MnTaNb2S6 (P1, No. 1) / r2SCAN+rVV10 / largest atom-resolved magnetic moment: 4.06 μ_B / saturation magnetization: 0.00 T / magnitude of the spin polarization at the Fermi level: 0.00 % / min(E_non-FM) − E_FM: -5 meV per magnetic atom
ZrVTe4 (Pnma, No. 62) / r2SCAN+rVV10 / largest atom-resolved magnetic moment: 2.18 μ_B / saturation magnetization: 0.15 T / magnitude of the spin polarization at the Fermi level: 15 % / min(E_non-FM) − E_FM: 8 meV per magnetic atom
VTlH (P2_1/m, No. 11) / DFT (r2SCAN) / largest atom-resolved magnetic moment: 1.42 μ_B / saturation magnetization: 0.00 T / magnitude of the spin polarization at the Fermi level: 0.00 %
PtIr2O6 (R-3m, No. 166) / DFT (r2SCAN) (remark: the magnetic order is undecided) / largest atom-resolved magnetic moment: 0.22 μ_B / saturation magnetization: 0.00 T / magnitude of the spin polarization at the Fermi level: 0.00 % / min(E_non-FM) − E_FM: 0.0 meV per magnetic atom
Hf2Ni5N (Cmcm, No. 63) / DFT (r2SCAN) (remark: the magnetic order is undecided) / largest atom-resolved magnetic moment: 0.75 μ_B / saturation magnetization: 0.11 T / magnitude of the spin polarization at the Fermi level: 13 %
Sr3Co2O5(OH)2·2H2O (C2, No. 5) / r2SCAN+U+rVV10 / largest atom-resolved magnetic moment: 2.79 μ_B / saturation magnetization: 0.00 T
BeCr2N3 (Cmc2_1, No. 36) / DFT-PBEsol / largest atom-resolved magnetic moment: 0.83 μ_B / saturation magnetization: 0.00 T / magnitude of the spin polarization at the Fermi level: 0.00 %
Mo2SbO6 (P4_2/mnm, No. 136) / r2SCAN+U / largest atom-resolved magnetic moment: 1.68 μ_B / saturation magnetization: 0.00 T / min(E_non-FM) − E_FM: -39 meV per magnetic atom
K2NbAs2 (Ibam, No. 72) / DFT (r2SCAN) (remark: the magnetic order is undecided) / largest atom-resolved magnetic moment: 0.65 μ_B / saturation magnetization: 0.00 T / min(E_non-FM) − E_FM: -0.5 meV per magnetic atom
NiFe3O6 (P21) / r2SCAN+U / largest atom-resolved magnetic moment: 3.87 μ_B / saturation magnetization: 0.00 T / min(E_non-FM) − E_FM: -157 meV per magnetic atom
LaVF7 (P2_1/c, No. 14) / r2SCAN+U+rVV10 (remark: the magnetic order is undecided) / largest atom-resolved magnetic moment: 0.77 μ_B / saturation magnetization: 0.10 T / min(E_non-FM) − E_FM: 0.0 meV per magnetic atom
PrEuTiO4 (Cc, No. 9) / r2SCAN+U (remark: 4f moments left out) / largest atom-resolved magnetic moment: 6.62 μ_B / saturation magnetization: 0.96 T / min(E_non-FM) − E_FM: 2 meV per magnetic atom
La5YGe4 (I4/mcm, No. 140) / DFT (r2SCAN) (remark: the magnetic order is undecided) / largest atom-resolved magnetic moment: 0.10 μ_B / saturation magnetization: 0.05 T / magnitude of the spin polarization at the Fermi level: 11 % / min(E_non-FM) − E_FM: 2 meV per magnetic atom
GdGaO2 (C2/m) / DFT (r2SCAN) / largest atom-resolved magnetic moment: 6.85 μ_B / saturation magnetization: 0.00 T / magnitude of the spin polarization at the Fermi level: 0.00 % / min(E_non-FM) − E_FM: -9 meV per magnetic atom
Cu3Co4O7 (R3m, No. 160) / hybrid DFT (HSE06) / largest atom-resolved magnetic moment: 2.33 μ_B / saturation magnetization: 0.00 T / min(E_non-FM) − E_FM: -117 meV per magnetic atom
MgFeVO4 (Imma) / hybrid DFT (HSE06) / largest atom-resolved magnetic moment: 4.00 μ_B / saturation magnetization: 0.47 T